First-principles data

Within HSE06 on r2SCAN+rVV10 geometries, t-phase ZrO2 (space group P42/nmc) (clamped to the polar phase's (011) plane at +3% biaxial strain, in its own lowest orientation) (remark: not checked against measurements; the tetragonal cell is distorted, and is tetragonal only on average) is found to have an offset of the highest occupied level from that of the polar Pca2_1 film, aligned at the anions of -0.01 eV and a lowest unoccupied level relative to that of the polar Pca21 film, aligned at the anions of -0.05 eV.